{"formula": "Ge2Bi2STe4", "sg": "R3m", "xc": "vdW-DF-C09", "atomic volume [Å3/atom]": 30.0}
{"formula": "CaHgIn10", "sg": "P6/mmm", "xc": "PET-OMAD-S (machine-learned potential)", "atomic volume [Å3/atom]": 28.0}
{"formula": "rhombohedral Cd₂GeSiO₆", "sg": "No. 146", "xc": "DFT (PBEsol)", "atomic volume [Å3/atom]": 10.8}
{"formula": "tetragonal In₃GaS₄", "sg": "No. 97", "case": "at 0.5 GPa", "xc": "DFT (r2SCAN)", "atomic volume [Å3/atom]": 24.2}